Calculations on an AlGaSSe2 monolayer of the α-In2Se3 structure type, stacked Se-Al-S-Ga-Se upward from the bottom (E(reversed) − E(polar, fourfold metal below), reversed form on its own relaxed lattice) with r2SCAN (remark: not checked against measurements; the polar form is unstable) yield an energy measured from that of the polar configuration of -308.45 meV per 5-atom cell.
Calculations on an α-In2Se3-type monolayer of Al2S2Se (S-Al-S-Al-Se from the bottom) (the polar form is the one with its fourfold metal below, in a form with sixfold metals and the middle anion off-centre, on its own relaxed lattice) with PBEsol (remark: not checked against measurements) yield an energy measured from that of the polar configuration of 54.53 meV per 5-atom cell.
With r2SCAN, we obtain for a GaInSSe2 monolayer of the α-In2Se3 structure type, stacked Se-Ga-S-In-Se upward from the bottom (E(reversed) − E(polar, fourfold metal below), reversed form on its own relaxed lattice) (remark: not checked against measurements) an energy measured from that of the polar configuration of 597.39 meV per 5-atom cell.
Calculations on an α-In2Se3-type monolayer of AlInTe3 (Te-Al-Te-In-Te from the bottom) (the polar form is the one with its fourfold metal below, in a form that is polar, but stacked as AbBaC, on its own relaxed lattice) with LDA (remark: not checked against measurements; the gap closes away from the polar form, so it's sensitive to the k-mesh) yield an energy measured from that of the polar configuration of 2.85 meV per 5-atom cell.
With r2SCAN, we obtain for an α-In2Se3-type monolayer of AlInS3 (S-Al-S-In-S from the bottom) (the polar form is the one with its fourfold metal below, in a form with sixfold metals and the middle anion off-centre, on its own relaxed lattice) (remark: not checked against measurements) an energy measured from that of the polar configuration of 214.58 meV per 5-atom cell.
With r2SCAN, we obtain for a monolayer of Al2SeTe2 adopting the α-In2Se3 structure, layer sequence Te–Al–Te–Al–Se from top to bottom (E(reversed) − E(polar, fourfold metal below), reversed form on its own relaxed lattice) (remark: not checked against measurements) an energy measured from that of the polar configuration of 77.76 meV per 5-atom cell.
With r2SCAN, we obtain for an α-In2Se3-type monolayer of In2Te3 (in a form that is polar, but stacked as AbBaC, on the polar form's lattice) (remark: not checked against measurements) an energy measured from that of the polar configuration of 9.73 meV per 5-atom cell.
With r2SCAN+rVV10, we obtain for an AlGaSeTe2 monolayer of the α-In2Se3 structure type, stacked Te-Al-Se-Ga-Te upward from the bottom (vs. polar structure (tetrahedral metal below), AbCaB phase with octahedral metals and centred middle anion, lattice fixed to that of the polar structure) (remark: not checked against measurements; the gap closes away from the polar form, so it's sensitive to the k-mesh; the polar form is unstable) an energy measured from that of the polar configuration of 521.50 meV per 5-atom cell.
Calculations on an α-In2Se3-type monolayer of Ga2O3 (lowest form kept from a search in a 2×1 cell, on the polar form's lattice, space group P2/c) with r2SCAN+rVV10 (remark: not checked against measurements; only roughly relaxed, and may have returned to the polar or another known form) yield an energy measured from that of the polar configuration of 23.00 meV per 5-atom cell, a magnitude of the potential step across it of 0.03 V and a thickness measured from the bottom atomic plane to the top atomic plane of 4.21 Å.
Calculations on an α-In2Se3-type monolayer of AlInS2Se (S-Al-Se-In-S from the bottom) (the polar form is the one with its fourfold metal below, lowest form kept from a search in a 2×2 cell, on the polar form's lattice, space group Cm) with r2SCAN+rVV10 (remark: not checked against measurements; only roughly relaxed, and may have returned to the polar or another known form) yield an energy measured from that of the polar configuration of 27.00 meV per 5-atom cell, a magnitude of the potential step across it of 0.13 V and a thickness measured from the bottom atomic plane to the top atomic plane of 6.75 Å.
With r2SCAN+rVV10, we obtain for an α-In2Se3-type monolayer of Ga2SeTe2 (Se-Ga-Te-Ga-Te from the bottom) (the polar form is the one with its fourfold metal below, in a form with the polarity reversed, on its own relaxed lattice) (remark: not checked against measurements; rough, as the gap is nearly or fully closed; the gap closes away from the polar form, so it's sensitive to the k-mesh; the polar form is unstable) an energy measured from that of the polar configuration of 29.32 meV per 5-atom cell.
Calculations on an α-In2Se3-type monolayer of AlInSe3 (Se-Al-Se-In-Se from the bottom) (the polar form is the one with its fourfold metal below, in a form with sixfold metals and the middle anion centred (AbCaB), on the polar form's lattice) with PBEsol (remark: not checked against measurements) yield an energy measured from that of the polar configuration of 147.35 meV per 5-atom cell.